Computed values

Task: estimate the r2SCAN result for tetragonal BiIr4La2Sb3 (P-4m2).
Answer: nearest neighbours (Ir–Sb) 2.57 Å, nearest neighbours (Ir–Bi) 2.68 Å and nearest neighbours (La–Ir) 3.44 Å

Q: What does r2SCAN give for Ni2RhSb (I-4m2)?
A: The nearest neighbours (Ni–Ni) is 2.65 Å, the nearest neighbours (Ni–Rh) is 2.65 Å and the nearest neighbours (Ni–Sb) is 2.65 Å.

Q: What does r2SCAN+U give for trigonal Ti2Ba2F11 (P3_221)?
A: The nearest neighbours (Ti–F) is 1.88 Å and the nearest neighbours (Ba–F) is 2.59 Å.

Q: What does r2SCAN give for hexagonal Au2PtMg6 (P-62m)?
A: The nearest neighbours (Mg–Pt) is 2.66 Å and the nearest neighbours (Mg–Au) is 2.71 Å.